Simulation summary

Formula & System & Method & Remark & Ionisation energy of occupied level 22, counted from the highest, degenerate levels grouped [eV] & Ionisation energy of occupied level 23, counted from the highest, degenerate levels grouped [eV] & Ionisation energy of occupied level 24, counted from the highest, degenerate levels grouped [eV] & Ionisation energy of occupied level 25, counted from the highest, degenerate levels grouped [eV] & Ionisation energy of occupied level 26, counted from the highest, degenerate levels grouped [eV] & Ionisation energy of occupied level 27, counted from the highest, degenerate levels grouped [eV] \\
\hline
gaseous GeF(dmamp) & name: (1-dimethylamino-2-methyl-2-propoxo)fluorogermanium & G0W0@ωB97X-D3(BJ)//ωB97X-D3(BJ) & not checked against measurements & 20.7 & 22.3 & 23.2 & 23.9 & 24.7 & 29.3 \\